DFT results

| crystal | space group | measured | method | formation energy per atom [eV atom⁻¹] |
|---|---|---|---|---|
| manganese nickel arsenide (MnNiAs) | P-62m, hexagonal | - | r²SCAN | -0.40 |
| manganese titanium oxide (Mn2TiO6) | Pmn21, orthorhombic | - | r²SCAN | -2.41 |
| Cu2HgRuSe4 | I-42m | - | r2SCAN+rVV10 | -0.13 |
| CaLaThB3N6 | P-1, triclinic | - | r2SCAN+rVV10 | -1.59 |
| Bi2NiS5 | P2/m | - | r2SCAN+rVV10 | -0.36 |
| zinc osmium oxide (Zn2Os2O7) | I4122, tetragonal | - | r²SCAN | -1.19 |
| magnesium antimonide (MgSb5) | P-3m1, trigonal | - | r2SCAN+rVV10 | -0.11 |
| nickel ferrite | I212121, orthorhombic | NiFe2O4 (Fd-3m): formation enthalpy -1084 kJ/mol (298 K) | HSE06 | -1.70 |
| strontium copper fluoride (SrCu2F6) | Pnma, orthorhombic | - | r²SCAN | -2.62 |
| Sr4Sb2Te | I-42d | - | r2SCAN+rVV10 | -1.51 |
| cobalt niobium fluoride (CoNbF6) | P21/c, monoclinic | - | r2SCAN+U | -2.92 |
| iron germanide | P4/mmm, tetragonal | - | r²SCAN | 0.30 |
| Rh2WSn intermetallic | Pmmn, orthorhombic | - | r²SCAN | -0.06 |
| Rb3NaFe12O20 | F23 | - | r2SCAN+U | -1.63 |
| ZrCo2Ag intermetallic | P4/nmm, tetragonal | - | r²SCAN | -0.04 |
| V3As2Se3 | P1, triclinic | - | HSE06+D3 | -0.86 |
| bismuth ferrite | Pc, monoclinic | - | r2SCAN+U | -1.32 |
| NiSb3O6 | P-1 | - | r2SCAN+U+rVV10 | -1.45 |
| lithium iron gallium oxide (LiFe4GaO8) | F-43m, cubic | - | r2SCAN+U | -1.82 |
| yttrium magnesium gold oxide (YMgAuO3) | P21/m, monoclinic | - | r²SCAN | -2.53 |
| iron indium oxide (Fe3InO6) | Pc, monoclinic | - | HSE06 | -1.69 |
| titanium aluminum arsenide (TiAlAs2) | P3m1, trigonal | - | r2SCAN+rVV10 | -0.52 |
| iridium vanadium oxide (Ir2VO7) | Pna21, orthorhombic | - | r2SCAN+rVV10 | -1.40 |
| molybdenum carbide (Mo7C2) | Cmcm, orthorhombic | - | r²SCAN | 0.04 |